Computed values

substitutional S on Si sites at the (101) twin boundary of MnP-type NiSi (Si substitutional site, 1.8 Å off the boundary plane, 1 solute/1.01 nm²) was studied in r²SCAN (remark: not checked against measurements), where its segregation energy E_seg (zero: solute substituting in bulk NiSi, negative: bound) equals -0.25 eV.